{"compound": "LaHBr", "space_group": "R-3m", "method": "r2SCAN+D4", "magnetic moment per atom [Bohr magnetons per atom]": 0.00}
{"compound": "chromium diselenide", "space_group": "P-3m1", "method": "vdW-DF-cx", "magnetic moment per atom [Bohr magnetons per atom]": 0.00}
{"compound": "Al48CGe11O96", "space_group": "C2/m", "method": "r²SCAN", "magnetic moment per atom [Bohr magnetons per atom]": 0.00}
{"compound": "CuIn3Se5", "space_group": "P1", "method": "r²SCAN", "magnetic moment per atom [Bohr magnetons per atom]": 0.00}
{"compound": "GeSi15", "space_group": "P1", "method": "HSE06", "magnetic moment per atom [Bohr magnetons per atom]": 0.00}
{"compound": "La4ScN4", "space_group": "I4/m", "method": "r²SCAN", "remark": "the magnetic order is undecided", "magnetic moment per atom [Bohr magnetons per atom]": 0.06}
{"compound": "BBi17O36Sc6", "space_group": "P1", "method": "r2SCANh", "magnetic moment per atom [Bohr magnetons per atom]": 0.00}
{"compound": "AgCd2GaS2Se2", "space_group": "Cm", "method": "r2SCAN+rVV10", "magnetic moment per atom [Bohr magnetons per atom]": 0.00}
{"compound": "RhTa", "space_group": "Pmma", "method": "r²SCAN", "magnetic moment per atom [Bohr magnetons per atom]": 0.00}
{"compound": "NiFeGaO4", "space_group": "Imma", "method": "r²SCAN", "magnetic moment per atom [Bohr magnetons per atom]": 0.43}
{"compound": "NiV2O6", "space_group": "C2/m", "method": "r2SCAN+U", "remark": "the magnetic order is undecided", "magnetic moment per atom [Bohr magnetons per atom]": 0.00}
{"compound": "Br48Er7LaNa24", "space_group": "P-1", "method": "r2SCAN+rVV10", "remark": "4f moments left out", "magnetic moment per atom [Bohr magnetons per atom]": 0.00}